According to r2SCAN ΔSCF on r2SCAN+rVV10 geometries, a surface Zn atom (bonded to 2 O and 2 F, and to O of the adsorbate; 2.6 Å below the adsorbate-free surface's top heavy atom) beside reacted acetylacetone (enol) (split into C5H7O2 (on Zn) and H (on O)) on fluorinated hexagonal (wurtzite) ZnO(10-10) with a surface F density of 11.9 nm⁻² (0.75 nm⁻² coverage) (remark: its lab check passed, but had no case like this; the surface is metastable, as it has a lower form; its calibration, in a metal, may not carry over; other products may be lower) has a Zn 2p3/2 binding energy (referenced to the vacuum level of the adsorbate-free surface, calibrated to one measured line) of 1028.57 eV.